DFT results

[HSE06 hybrid DFT] Si vacancy with added 3 H near the interface of SiO2 on 4H-SiC(11-20), 2.3 Å into the 4H-SiC from interface 1 (remark: one site in one model): net spin polarization N↑ − N↓ in charge state -1 = 0.00 μ_B